Simulation summary

Compound & Space group & Case & Method & Remark & Result \\
\hline
SnZr3STe7 & P3m1 & -3.6% biaxial strain in the (0001) plane & r2SCAN+rVV10 & - & unit cell dimension a 3.834 Å; c-axis length 27.32 Å; ρ 6.292 g cm⁻³; average nearest-neighbor distance 2.832 Å; shortest Sn–neighbor distance in the first coordination shell 2.889 Å; maximum distance from Sn to its first-shell neighbors 2.889 Å \\
Ba$_{2}$LaFeO$_{6}$ & Fm$\bar{3}$m, #225 & - & SCAN & not the ground state & enthalpy of formation -2.75 eV atom⁻¹ \\
BaAuSi$_{2}$Ge & I4mm, #107 & - & OFR2 & - & N(E) within ~0.2 eV of E$_{F}$ 0.236 states/eV per atom \\
Ca$_{2}$HgZnS$_{4}$ & R3m, #160 & - & DFT-PBEsol & - & enthalpy of formation -1.14 eV atom⁻¹ \\
ZrRuPdSi$_{2}$ & I$\bar{4}$m2, #119 & - & DFT (r2SCAN) & - & average volume per atom 15.5 Å³ per atom \\
Ga3AlPAs3 & R3m & - & PET-OMAD-S (machine-learned potential) & - & frequency of the lowest Γ-point optical mode (negative values denote imaginary frequencies) 45.61 cm⁻¹ \\
GaAl$_{3}$As$_{2}$PSb & Pm, #6 & (001)-plane biaxial strain: -0.5% & GFN1-xTB (tight binding) & - & strain energy E$_{s}$ 0.458 meV/atom; average in-plane stress (tensile positive) -0.652 GPa \\
MoFe$_{2}$Rh & I4/mmm, #139 & - & DFT (LDA) & - & total magnetic moment per atom 0.00 μ_B/atom \\